formula  symmetry  method  remark  calculated bandgap energy [eV]  expt.
hexagonal Ba<sub>3</sub>Fe<sub>2</sub>WO<sub>9</sub>  P6<sub>3</sub>mc  r2SCAN+U  -  2.7  -
PdAu8In2  C2/m  DFT (r2SCAN)  -  0.0  -
monoclinic NiCoP<sub>2</sub>S<sub>6</sub>  C2  hybrid DFT (HSE06)  -  2.9  -
monoclinic Ca<sub>3</sub>Ru<sub>2</sub>O<sub>7</sub>  P2/c  hybrid DFT (HSE06)  -  0.2  -
rhombohedral TlAl(BO<sub>3</sub>)<sub>2</sub>  R-3  hybrid DFT (HSE06)  -  4.0  -
monoclinic Rb<sub>2</sub>MgPa<sub>2</sub>Te<sub>6</sub>  C2/m  hybrid DFT (HSE06)  -  2.2  -
hexagonal RaMn(CO<sub>3</sub>)F<sub>2</sub>  P6<sub>3</sub>/m  hybrid DFT (HSE06)  -  5.5  -
tetragonal Y<sub>2</sub>Ni<sub>3</sub>AgSn<sub>4</sub>  P-4m2  DFT (r2SCAN)  -  0.0  -
BaAgAuSe2  Cmme  hybrid DFT (HSE06)  -  1.3  -
rhombohedral Y<sub>3</sub>Ag<sub>3</sub>TiSe<sub>8</sub>  R-3m  hybrid DFT (HSE06)  -  1.4  -
stannite-type Cu<sub>2</sub>ZnSiS<sub>4</sub>  -  hybrid DFT (HSE06)  -  2.5  Cu2ZnSiS4 (orthorhombic, wurtzite-derived, Pmn21): band gap = 3.04 eV
triclinic AgMg<sub>2</sub>WO<sub>6</sub>  P1  hybrid DFT (HSE06)  -  1.4  -
orthorhombic Cr<sub>2</sub>NiRh  Pmmn  DFT (r2SCAN)  -  0.0  -
rhombohedral KCd<sub>4</sub>AsP<sub>2</sub>  R-3m  hybrid DFT (HSE06)  -  0.6  -
monoclinic CsLiPuS<sub>3</sub>  P2<sub>1</sub>/m  hybrid DFT (HSE06)  -  1.8  -
rhombohedral Cu<sub>4</sub>SnP<sub>10</sub>  R3m  hybrid DFT (HSE06)  -  1.0  -
monoclinic Ba<sub>3</sub>MgW<sub>2</sub>O<sub>9</sub>  C2  hybrid DFT (HSE06)  -  0.8  -
hexagonal BaCa<sub>2</sub>Ga<sub>2</sub>Al<sub>3</sub>  P6<sub>3</sub>/mmc  DFT (r2SCAN)  -  0.0  -
NiAl2S4  R-3m  hybrid DFT (HSE06)  -  2.2  -
Ruddlesden–Popper Cs<sub>3</sub>Pb<sub>2</sub>Br<sub>7</sub>  -  hybrid DFT (HSE06)  -  2.6  -
monoclinic Nd<sub>5</sub>Cu<sub>5</sub>O<sub>13</sub>  P2/m  hybrid DFT (HSE06)  4f levels left out  0.3  -
trigonal CoPtGeAs  P3m1  DFT (r2SCAN)  -  0.0  -
triclinic Ti<sub>2</sub>F<sub>13</sub>  P-1  hybrid DFT (HSE06)  -  0.3  -
β-MgSO<sub>4</sub>  -  hybrid DFT (HSE06)  -  7.8  -